Crystal; Symmetry; Case; Functional; Result
Co6AlGaSi4; P6/mmm, No. 191; -; HSE06; "density of states within about 0.4 eV of the Fermi energy 0.208 states/eV per atom; highest spin magnetic moment among all atomic sites 1.202 μ_B"
Mg3Pb3Cu4In4; C2/m, No. 12; C2/m ordered phase, 75% dissimilar pairs; optPBE-vdW; density of states within about 0.4 eV of the Fermi energy 0.361 states/eV per atom
C4N5S3; P-1, No. 2; pressure: 4 GPa; r2SCAN+D3(BJ); density of states within about 0.4 eV of the Fermi energy 0.147 states/eV per atom
Ta2Sn2S7Se; P3m1, No. 156; -; r2SCAN+rVV10; density of states within about 0.4 eV of the Fermi energy 0.303 states/eV per atom